{"formula": "Cd2Br5Cl", "sg": "C2", "xc": "HSE06", "remark": "doubtful: it includes the strain energy of another functional's geometry", "alloy formation enthalpy from the C2 parent compounds CdBr3 and CdCl3 [meV atom⁻¹]": -16.82}
{"formula": "Cd2BrCl5", "sg": "C2", "xc": "HSE06", "remark": "doubtful: it includes the strain energy of another functional's geometry", "alloy formation enthalpy from the C2 parent compounds CdBr3 and CdCl3 [meV atom⁻¹]": -52.17}